DFT results

* 180°-twisted PtS2 bilayer with AbC AcB stacking, at +4% biaxial strain, sites lettered from the bottom, anions in capitals: HSE06 on r²SCAN+rVV10 geometries (remark: not checked against measurements) V_top − V_bottom (mean electrostatic potential at each layer's atoms) 92.1 mV
* a bilayer of α-In2Se3 (fourfold side down) on α-In2Se3 (fourfold side up) in AcBbA BcCaB stacking, under a vertical pressure of 2 GPa, sites lettered from the bottom, anions in capitals: HSE06 on r²SCAN+rVV10 geometries (remark: not checked against measurements; a layer's own planes slip at some shifts, so it may keep its form only by symmetry) V_top − V_bottom (mean electrostatic potential at each layer's atoms) -0.5 mV
* α-In2Se3-structured bilayer In2S3 with cation coordination 4-6-6-4 and site sequence AbBcA BaCcB from bottom to top, sites lettered from the bottom, anions in capitals: rev-vdW-DF2 with spin-orbit coupling (remark: not checked against measurements; a layer's own planes slip at some shifts, so it may keep its form only by symmetry) V_top − V_bottom (mean electrostatic potential at each layer's atoms) 10.8 mV
* parallel-stacked bilayer BN (Ab Bc registry), at +4% biaxial strain, sites lettered from the bottom, anions in capitals: rev-vdW-DF2 with spin-orbit coupling (remark: not checked against measurements) V_top − V_bottom (mean electrostatic potential at each layer's atoms) 158.1 mV
* bilayer InSe (parallel, AbbA BccB stacking), at -4% biaxial strain, sites lettered from the bottom, anions in capitals: HSE06 on r²SCAN+rVV10 geometries (remark: not checked against measurements) V_top − V_bottom (mean electrostatic potential at each layer's atoms) -7.6 mV
* 180°-twisted HfSe2 bilayer with AbC AcB stacking, under a vertical pressure of 4 GPa, sites lettered from the bottom, anions in capitals: HSE06 on r²SCAN+rVV10 geometries (remark: not checked against measurements) V_top − V_bottom (mean electrostatic potential at each layer's atoms) 57.4 mV
* a bilayer of α-In2Se3-type Ga2Se3 (fourfold side up) on α-In2Se3-type Ga2Se3 (fourfold side down) in AbBcA BaCcB stacking, sites lettered from the bottom, anions in capitals: HSE06 on r²SCAN+rVV10 geometries (remark: not checked against measurements) V_top − V_bottom (mean electrostatic potential at each layer's atoms) 29.0 mV
* 180°-twisted SnS2 bilayer with AbC AcB stacking, under a vertical pressure of 4 GPa, sites lettered from the bottom, anions in capitals: HSE06 on r²SCAN+rVV10 geometries (remark: not checked against measurements) V_top − V_bottom (mean electrostatic potential at each layer's atoms) 34.5 mV